{"compound": "Cd4HgO5", "space_group": "C2/m", "system": "(100) surface, 4.8 Å film", "method": "r²SCAN+D3(BJ)", "surface energy [J/m2]": 1.66}
{"compound": "CrH6Sc2 (111)", "space_group": "Fm-3m", "system": "11.2 Å film", "method": "r²SCAN+rVV10", "remark": "doubtful: it includes the strain energy of another functional's geometry", "surface energy [J/m2]": 1.24}